Computed values

| compound | symmetry | functional | mean separation ⟨d⟩ between lanthanum and its 10 closest neighbors [Å] |
|---|---|---|---|
| Co2La4Sn5 | No. 12 | r2SCAN | 3.383 |